Calculated properties

* YLaMg (space group Cmcm): r2SCAN meta-GGA DOS within ~0.2 eV of E_F 0.990 states/eV per atom, Drude plasma energy ħω_p averaged over directions 2.781 eV, ρ × λ (directional average) 20.21 10⁻¹⁶ Ω m²
* ZrNbVN3 (space group Cm), on the lattice of TaNbVN3: HSE12s DOS within ~0.2 eV of E_F 0.443 states/eV per atom
* MoWNb2 (space group C2/m): SG4 DOS within ~0.2 eV of E_F 0.636 states/eV per atom, average v_F 7.080 10⁵ m/s
* Nb2MoS6 (space group R-3): vdW-DF-cx DOS within ~0.2 eV of E_F 0.513 states/eV per atom
* Sn2ZnY (space group P4/nmm), ε_biax = +0.5% in the (001) plane: TM DOS within ~0.2 eV of E_F 0.411 states/eV per atom
* Pd2NiTi (space group P4/mmm), pressure: 6 GPa: TM DOS within ~0.2 eV of E_F 0.454 states/eV per atom, average v_F 2.233 10⁵ m/s
* SnVZr (space group P4/nmm): vdW-DF3-opt2 DOS within ~0.2 eV of E_F 0.553 states/eV per atom
* CuAgAu2 (space group Cmmm): HSE06 hybrid DFT DOS within ~0.2 eV of E_F 0.244 states/eV per atom, average v_F 12.91 10⁵ m/s
* V2LaSi2C (space group P4/mmm): r2SCAN+SOC DOS within ~0.2 eV of E_F 0.581 states/eV per atom
* Zn3La (space group Pmmn), at the lattice parameters of LaAl3: SOGGA DOS within ~0.2 eV of E_F 0.846 states/eV per atom
* GaIr2Sc (space group Fm-3m): rSCAN DOS within ~0.2 eV of E_F 0.096 states/eV per atom
* CuPdScMg (space group F-43m): GGA-PBEsol DOS within ~0.2 eV of E_F 0.643 states/eV per atom, average v_F 5.650 10⁵ m/s, Hill-averaged shear modulus G_H 37.53 GPa, E_Hill 100.2 GPa, elastic stiffness c11 132.4 GPa, elastic stiffness c12 84.96 GPa